First-principles data

When C₁₄H₂₂CuN₄ (P1̄, no. 2) (at 0.5 GPa) is calculated with r²SCAN+D3(BJ) (remark: doubtful), the directionally averaged hole effective mass (harmonic mean) is 6.605 mₑ.

We ran HSE06 on BaTiAs₂O₈ (C2/m, no. 12) and found that its heat of formation is -2.22 eV atom⁻¹.

We ran PET-OMat-S (machine-learned potential) on ordered NaIn₀.₅Al₀.₅Te₂ (I4̄, no. 82) (remark: doubtful: it relaxed to a cell whose proportions differ from the given one's by over 8%) and found that its atomic volume is 37.4 Å3/atom.

We ran PET-MAD-S 1.6 (machine-learned potential) on intermetallic RhCu₇ (Fm3̄m, no. 225) (+1% biaxial strain in the (001) plane) and found that its E(ε) − E(0) is 1.047 meV per atom and its average in-plane stress (σ_xx + σ_yy)/2 (tensile > 0) is 1.352 GPa.

We ran OFR2 on NaH₃NBr (P2₁, no. 4) and found that its directionally averaged hole effective mass (harmonic mean) is 3.172 mₑ.

When intermetallic LaFeIrGa₂ (I4̄m2, no. 119) is calculated with MS-PBEl, the density of states within about 0.2 eV of the Fermi energy is 0.521 states/eV per atom, the spin polarization around the Fermi energy is 10.34 % and the largest local magnetic moment (spin contribution) is 2.627 Bohr magnetons.

When Cs₂GeBr₃Cl₂I (Cm, no. 8) is calculated with PBEsol, the heat of formation is -1.30 eV atom⁻¹.

When ordered Cs₀.₅Rb₁.₅Cd₂OS₂ (P1, no. 1) is calculated with evGW@r²SCAN, the calculated smallest direct gap is 3.227 eV.

We ran PBEsol on intermetallic Sc₄TiMnPt₆ (P3̄m1, no. 164) (on the lattice of Sc4TiMnNi6) and found that its density of states within about 0.4 eV of the Fermi energy is 0.707 states/eV per atom, its spin polarization around the Fermi energy is -1.43 % and its largest local magnetic moment (spin contribution) is 2.260 Bohr magnetons.

When Ti₃NbSiC₂ (Cmcm, no. 63) is calculated with PBEsol, the incompressibility is 207 GPa.

When Ti5Co4Ag (P4/mmm) (+1% uniaxial strain along [110]) is calculated with PBEsol (remark: doubtful), the net magnetization is 0.25 Bohr magnetons per atom.

When Ti₂ZnN MAX phase is calculated with WC, the density of states within about 0.2 eV of the Fermi energy is 0.556 states/eV per atom.